At the r2SCAN shifted to the HSE06 gap level, the barium plutonium tantalum oxide Ba2PuTaO6 [No. 225] shows a direct absorption at 589 nm of 9.4 per μm and an efficiency of an ideal solar cell 0.5 μm thick by direct absorption of 22.1 %.
At the r2SCAN+rVV10 shifted to the HSE06 gap level, the potassium tin sulfide K2Sn2S3 [No. 199] shows a direct absorption at 589 nm of 11 per μm and an efficiency of an ideal solar cell 0.5 μm thick by direct absorption of 28.3 %.
At the r2SCAN shifted to the HSE06 gap level, half-Heusler DyNiBi shows a direct absorption at 589 nm of 51 per μm and an efficiency of an ideal solar cell 0.5 μm thick by direct absorption of 2.9 %.
At the r2SCAN+rVV10 shifted to the HSE06 gap level, barium oxide [No. 223] shows a direct absorption at 589 nm of 0.00 per μm and an efficiency of an ideal solar cell 0.5 μm thick by direct absorption of 1.2 %.
According to r2SCAN shifted to the HSE06 gap, the potassium magnesium plutonium oxide K4MgPu3O12 [No. 229] has a direct absorption at 589 nm of 0.00 per μm and an efficiency of an ideal solar cell 0.5 μm thick by direct absorption of 13.1 %.
At the r2SCAN shifted to the HSE06 gap level, the radium yttrium osmium oxide Ra2YOsO6 [No. 225] shows a direct absorption at 589 nm of 0.00 per μm and an efficiency of an ideal solar cell 0.5 μm thick by direct absorption of 7.6 %.
At the r2SCAN shifted to the HSE06 gap level, Zr3Pd3Bi4 intermetallic [No. 220] shows a direct absorption at 589 nm of 89 per μm and an efficiency of an ideal solar cell 0.5 μm thick by direct absorption of 21.1 %.
According to r2SCAN shifted to the HSE06 gap, the iridium silicide Ir3Si7 [No. 229] has a direct absorption at 589 nm of 17 per μm and an efficiency of an ideal solar cell 0.5 μm thick by direct absorption of 21.9 %.
According to r2SCAN+U shifted to the HSE06 gap, NaHg2UCl6 [Fm-3m] has a direct absorption at 589 nm of 0.61 per μm and an efficiency of an ideal solar cell 0.5 μm thick by direct absorption of 23.5 %.
At the r2SCAN+U shifted to the HSE06 gap level, the lithium manganese protactinium oxide Li3Mn4PaO12 [No. 204] shows a direct absorption at 589 nm of 0.00 per μm and an efficiency of an ideal solar cell 0.5 μm thick by direct absorption of 15.6 %.
According to r2SCAN shifted to the HSE06 gap, the potassium bismuth plutonium oxide K2BiPuO6 [No. 225] has a direct absorption at 589 nm of 0.00 per μm and an efficiency of an ideal solar cell 0.5 μm thick by direct absorption of 15.4 %.
At the r2SCAN+U shifted to the HSE06 gap level, the strontium iron rhenium oxide Sr4Fe3ReO12 [No. 229] shows a direct absorption at 589 nm of 6.0 per μm and an efficiency of an ideal solar cell 0.5 μm thick by direct absorption of 27.7 %.
According to r2SCAN+rVV10 shifted to the HSE06 gap, the silver indium titanium telluride Ag3InTiTe4 [No. 215] has a direct absorption at 589 nm of 9.1 per μm and an efficiency of an ideal solar cell 0.5 μm thick by direct absorption of 24.1 %.
According to r2SCAN shifted to the HSE06 gap, the francium rubidium ruthenium fluoride Fr2RbRuF6 [No. 225] has a direct absorption at 589 nm of 0.00 per μm and an efficiency of an ideal solar cell 0.5 μm thick by direct absorption of 0.0 %.
At the r2SCAN shifted to the HSE06 gap level, the neodymium copper antimonide Nd3Cu3Sb4 [No. 220] shows a direct absorption at 589 nm of 62 per μm and an efficiency of an ideal solar cell 0.5 μm thick by direct absorption of 11.4 %.